Computed values

NiZnC₄N₄ in P4₂/mcm (pressure: 9 GPa) was studied in DFT-PBEsol, where its average volume per atom equals 13.4 Å³/atom. Hf3Nb3Ru4Ir2 in P4/mmm (on the lattice of Hf3Zr3Ru4Ir2) was studied in PBEsol+DMFT, where its max. long-lived d moment (PM state) equals 0.214 Bohr magnetons, its maximum short-time (τ = 0) d-shell moment equals 1.738 Bohr magnetons and its quasiparticle mass enhancement equals 1.172. Within PET-MAD-S 1.6 (machine-learned potential), ordered Cd₀.₇₅Hg₀.₂₅Se in R3m is found to have a B0 of 48 GPa. Within hybrid DFT (HSE06), BaMnOsO₆ in P312 (-4.5% (0001) biaxial strain) (remark: doubtful) is found to have a largest on-site spin moment of 2.506 Bohr magnetons. Within DFT (LDA), ordered PtS₀.₂₅Se₁.₅Te₀.₂₅ in P3m1 is found to have a density of states N(E) averaged over approximately EF ± 0.4 eV of 0.294 states/eV per atom. Within PET-OMat-S (machine-learned potential), zircon-type ytterbium orthovanadate is found to have a C44 of 42.01 GPa, a polycrystalline Poisson's ratio ν (Hill average) of 0.336, a longitudinal wave speed cL in a polycrystal of 5.791 km s⁻¹, a polycrystalline transverse sound velocity of 2.881 km s⁻¹ and a Debye temperature from elastic wave velocities of 407.4 K. Within DFT (r2SCAN), VAu₆Ni in P4/mmm is found to have a formation energy from the elements of 0.05 eV atom⁻¹. ordered Hg₀.₂Mg₀.₄Zn₀.₄Se₀.₂Te₀.₈ in Cm (-1% (010) biaxial strain) was studied in DFT (r2SCAN), where its harmonic average of the effective mass of holes over crystal directions equals 0.272 m_0, its E(ε) − E(0) equals 1.619 meV per atom and its mean biaxial stress (tension positive) equals -0.820 GPa.